First-principles data

rock-salt ZrN (Fm-3m) by r²SCAN → a-axis length 4.588 angstrom, ρ_calc 7.239 g cm⁻³, mean distance to the closest neighbouring atom 2.294 angstrom, min. internuclear distance 2.294 angstrom [experiment: a = 4.62 Å (NaCl type (B1)), density 7.3 g/cm³ (rocksalt, X-ray density)]
cubic Na3OCl (Pm-3m), Li-for-Na substitution (Li_Na), on 1 of 24 sublattice sites by r²SCAN → a-axis length 4.441 angstrom, mean distance between the dopant and its 2 nearest neighbours 1.916 angstrom, ΔV_atom/V_atom -1.088 %
rhombohedral Ca2N (dicalcium nitride) (R-3m), C-for-N substitution (C_N), x_C = 14.3% by r²SCAN → a-axis length 3.642 angstrom, cell length c 19.48 angstrom, mean distance between the dopant and its 6 nearest neighbours 2.483 angstrom, ΔV_atom/V_atom 3.103 %
RhCuAl4 (I422) by PBE → a-axis length 6.030 angstrom, cell length c 5.052 angstrom
orthorhombic PtNiGe2 (Pmn2_1) by PBE → a-axis length 3.643 angstrom, lattice parameter b 5.579 angstrom, cell length c 6.060 angstrom, ρ_calc 10.76 g cm⁻³, mean distance to the closest neighbouring atom 2.448 angstrom, min. internuclear distance 2.436 angstrom
trigonal ordered Sn0.5Ge0.5 (P-3m1), Sb-for-Ge substitution (Sb_Ge), on 1 of 18 sublattice sites by r²SCAN → a-axis length 4.351 angstrom, cell length c 7.204 angstrom, mean distance between the dopant and its 4 nearest neighbours 2.803 angstrom, ΔV_atom/V_atom 1.811 %
monoclinic ordered Hf0.25Zr0.25Ti0.5S2 (Pm), Bi-for-Ti substitution (Bi_Ti) (site 1 of 2), on 1 of 4 sublattice sites by PBEsol → a-axis length 6.465 angstrom, lattice parameter b 3.723 angstrom, cell length c 10.01 angstrom, mean distance between the dopant and its 7 nearest neighbours 2.744 angstrom, ΔV_atom/V_atom 4.692 %
trigonal ordered Si0.5Ge0.5 (P3m1), Sb-for-Ge substitution (Sb_Ge) (site 1 of 3), on 1 of 12 sublattice sites by PBEsol → a-axis length 3.953 angstrom, cell length c 9.597 angstrom, mean distance between the dopant and its 4 nearest neighbours 2.583 angstrom, ΔV_atom/V_atom 1.737 %